First-principles data

| Formula | Theory | Remark | Zero-frequency dielectric constant |
|---|---|---|---|
| amorphous Zn50Sn20Al16W14 oxide | r²SCAN | a learned potential made the glass | 12.9 |
| amorphous ZrO2–Al2O3–HfO2 (56.8 mol% ZrO2, 18.3 mol% Al2O3, 24.9 mol% HfO2) | r²SCAN | a learned potential made the glass | 17.2 |
| amorphous Al2O3–Y2O3–HfO2–Ta2O5 (49.6 mol% Al2O3, 22.1 mol% Y2O3, 23 mol% HfO2, 5.3 mol% Ta2O5) | r²SCAN | a learned potential made the glass | 13.8 |
| amorphous Si0.7Al0.24B0.06O0.44N0.94 | r²SCAN | a learned potential made the glass | 8.38 |
| amorphous Ti60Si33Te7 oxide | r²SCAN | a learned potential made the glass | 13.7 |
| amorphous Ta2O5–SiO2 (72.4 mol% Ta2O5, 27.6 mol% SiO2) | r²SCAN | a learned potential made the glass | 12.9 |
| amorphous Ge36As21Te25S18 (at.%) | r²SCAN | a learned potential made the glass | 18.7 |
| amorphous SnO2–SiO2–ZnO (44 mol% SnO2, 29 mol% SiO2, 27 mol% ZnO) | r²SCAN | a learned potential made the glass | 10.4 |
| amorphous Zr0.61Hf0.2Y0.19O0.76N0.76 | r²SCAN | a learned potential made the glass | 24.2 |
| amorphous In2O3-SnO2-Ga2O3 (molar ratio 46:41.3:12.7) | r²SCAN | a learned potential made the glass | 16.1 |
| amorphous La41Zr27Si23Y9 oxynitride with 26% N | r²SCAN | a learned potential made the glass | 21.6 |
| amorphous Ge15As35Se50 (at.%) | r²SCAN | a learned potential made the glass | 10.7 |
| amorphous In2O3–GeO2–SnO2–ZnO (29.9 mol% In2O3, 29.9 mol% GeO2, 22.1 mol% SnO2, 18.2 mol% ZnO) | r²SCAN | a learned potential made the glass | 14.9 |
| amorphous Al2O3–B2O3 (64 mol% Al2O3, 36 mol% B2O3) | r²SCAN | a learned potential made the glass | 6.61 |
| amorphous SiO2–GeO2–P2O5 (63.1 mol% SiO2, 29.9 mol% GeO2, 7 mol% P2O5) | r²SCAN | a learned potential made the glass | 4.34 |
| amorphous Si14Se42S44 (at.%) | r²SCAN | a learned potential made the glass | 5.83 |
| amorphous SiO2–Al2O3–ZrO2 (59.5 mol% SiO2, 19 mol% Al2O3, 21.4 mol% ZrO2) | r²SCAN | a learned potential made the glass | 7.19 |
| amorphous B2O3–K2O–SiO2 (56.9 mol% B2O3, 15.5 mol% K2O, 27.6 mol% SiO2) | r²SCAN | a learned potential made the glass | 5.09 |
| amorphous SiO2–MgO–ZrO2 (79 mol% SiO2, 16 mol% MgO, 5 mol% ZrO2) | r²SCAN | a learned potential made the glass | 5.04 |
| amorphous Ga8Ge26Te66 (at.%) | r²SCAN | a learned potential made the glass | 23.3 |
| amorphous Si0.63Ca0.37O0.68N0.63 | r²SCAN | a learned potential made the glass | 10.6 |
| amorphous Al2O3–HfO2–SiO2 (30.7 mol% Al2O3, 37.9 mol% HfO2, 31.4 mol% SiO2) | r²SCAN | a learned potential made the glass | 10.2 |
| amorphous Ge30Si16Se41S13 | r²SCAN | a learned potential made the glass | 14.2 |
| amorphous Sn46Zn46W8 oxide | r²SCAN | a learned potential made the glass | 14.8 |
| amorphous Si50Ca32Mg18 oxynitride with 47% N | r²SCAN | a learned potential made the glass | 10.1 |
| amorphous In2O3–SiO2–MgO (63.9 mol% In2O3, 26.2 mol% SiO2, 9.8 mol% MgO) | r²SCAN | a learned potential made the glass | 13.4 |
| amorphous B2O3–P2O5–Al2O3 (66 mol% B2O3, 19 mol% P2O5, 15 mol% Al2O3) | r²SCAN | a learned potential made the glass | 3.93 |
| amorphous Sn52Si26Zr14Ga8 oxide | r²SCAN | a learned potential made the glass | 13.6 |
| amorphous As35Sb31Se34 (at.%) | r²SCAN | a learned potential made the glass | 23.5 |
| amorphous Al0.92Y0.08O0.96N0.36 | r²SCAN | a learned potential made the glass | 9.89 |
| amorphous ZrO2–TiO2 (53 mol% ZrO2, 47 mol% TiO2) | r²SCAN | a learned potential made the glass | 26.3 |
| amorphous SiO2–GeO2–Al2O3 (62.2 mol% SiO2, 26.7 mol% GeO2, 11.1 mol% Al2O3) | r²SCAN | a learned potential made the glass | 4.88 |